Within HISS, the (110) cadmium(II) selenide surface [P42/mnm] (7.9-Å-thick slab) (remark: doubtful: it includes the strain energy of another functional's geometry) is found to have a surface energy γ of 0.32 J/m^2.

Within BEEF-vdW, a neutral selenium-site vacancy (4-fold site) in Sn3TeSe3 [P21/m] (28-site supercell) is found to have a N(E) within ~0.4 eV of EF of 0.348 states/eV per atom.

Within r2SCAN, BeAl2SiN4 [I-42m] is found to have a lattice parameter a of 4.220 Å and a c-axis lattice parameter of 8.446 Å.

Within mBEEF, Ti2Ir [I4/mmm] (remark: doubtful: it includes the strain energy of another functional's geometry) is found to have a formation energy per atom of -0.76 eV/atom.

A sheet of YHBrI [P63mc] (1 layer) was studied in HSE06+D3 (remark: doubtful), where its CBM depth below vacuum equals 2.30 eV.

CaAgBi [P63mc] was studied in r2SCAN, where its cell volume per atom equals 26.6 A^3/atom.

Within HSE06, the (110) Ti2WRh surface [P4/mmm] (4.4-Å-thick slab) is found to have an electron work function of 4.15 eV.

Within HSE06, a slab model of the (110) surface of La5ScZn4 (around 8 angstroms thick, outermost zinc swapped out for mercury) is found to have a calculated Eg of 0.00 eV.

Within optB88-vdW, La2Pt3Zn2 [P21/m] is found to have a N(E) within ~0.4 eV of EF of 0.514 states/eV per atom.

A neutral selenium-site vacancy (site 4 of 4) in TiZr2TaSe8 [C2/m] (pure-element reservoirs, 24-atom supercell) was studied in rVV10, where its E_f equals 3.23 eV.

Within r2SCAN, Sr4CdCuP2As2 [Cm] is found to have a calculated density of 4.492 g/cm3, a mean NN distance of 2.723 Å, a lattice parameter a of 16.81 Å, a lattice constant b of 4.240 Å, a c-axis lattice parameter of 7.685 Å and a lattice angle β of the conventional cell of 94.85 °.

CaMgN12 [F222] was studied in r2SCAN, where its K0 equals 59 GPa.

Within HSE06, LaYLu2O6 [Pmn21] is found to have an energy at which optical absorption first reaches 10 per micrometre of 6.608 eV, a reflectance at 589 nm of 11.96 %, a RI at 589 nm of 2.057, a k (589 nm) of 0.000, a RI at 193 nm of 2.742 and a k (193 nm) of 0.012.

A neutral Ga vacancy (site 3 of 3) in Sr2IrPt3Ga4 [P-4m2] (30-atom cell, from the pure elements) was studied in PBEsol (remark: doubtful: it relaxed to a cell whose proportions differ from the given one's by over 8%), where its E_f equals 2.43 eV.

Within r2SCAN, AuHgS [C2/m] is found to have a K0 of 32 GPa.

YInAl6N8 [Pm] was studied in HSE06, where its calculated largest Eg near the Fermi energy equals 3.168 eV and its calculated electronic gap between occupied and empty levels equals 3.168 eV.

Within PBEsol, the (11-20) CrRu3 surface [P-6m2] (5.3-Å-thick slab) is found to have a N(E) within ~0.2 eV of EF of 1.173 states/eV per atom.

Within LDA, the (101) VMo2B2 surface [P4/mbm] (6.9-Å-thick slab) is found to have a calculated Eg of 0.00 eV.

A neutral copper-site vacancy in VCuGa2 [P4/mmm] (pure-element reservoirs, 32-atom supercell) was studied in PBEsol, where its E_f equals 0.88 eV.

ScPtGa [P31m] was studied in r2SCAN, where its lattice parameter a equals 7.197 Å and its c-axis lattice parameter equals 3.464 Å.

Neutral antisite silicon on the rhodium sublattice in NbRhSi [Pnma] (pure-element reservoirs, 24-atom supercell) was studied in HSE06 (remark: doubtful: it includes the strain energy of another functional's geometry), where its E_f equals 2.33 eV.

Within LDA, the (010) MgVO3 surface [Cmcm] (5.1-Å-thick slab) is found to have a magnetization M of 0.20 Bohr magnetons per atom.

Within r2SCAN, a neutral aluminum-site vacancy (next to 4 Al and 12 Fe) in ScFe8Al3 [P3m1] (pure-element reservoirs, 36-atom supercell) is found to have an E_f of 3.01 eV.

A neutral Sn vacancy (site 2 of 4) in AuCu7Sn8 [P-3m1] (48-atom cell) was studied in HSE06, where its N(E) within ~0.4 eV of EF equals 0.290 states/eV per atom.

Sr2ZnSbP [Ima2] was studied in BEEF-vdW (remark: doubtful: it includes the strain energy of another functional's geometry), where its formation energy per atom equals -0.86 eV/atom.

Neutral antisite gallium on the zirconium sublattice (15-fold site) in Zr3GaO [Cmcm] (30-site supercell) was studied in BEEF-vdW, where its N(E) within ~0.4 eV of EF equals 0.599 states/eV per atom.

Within PBEsol, the (110) surface of Y5P4S [I4/m] (12.5 Å film) is found to have a N(E) within ~0.2 eV of EF of 0.183 states/eV per atom.

Cs2Ga2AsPO [Cm] was studied in PBEsol, where its cell volume per atom equals 25.1 A^3/atom.

Within r2SCAN+rVV10, the (110) surface of Hf3MnIr2 [P4/mmm] (4.6 Å film) is found to have a magnetization M of 0.47 Bohr magnetons per atom.

the (11-20) RbHgBiBr6 surface [P312] (14.6-Å-thick slab) was studied in PBEsol, where its ionisation energy equals 6.86 eV.

Within LDA, a 2D form of AuGaBrI3 [P1] (N = 2 layers) is found to have a calculated Eg of 1.77 eV.

Within HSE06, AuCuGa2O4 [P-6m2] is found to have a cell volume per atom of 11.5 A^3/atom.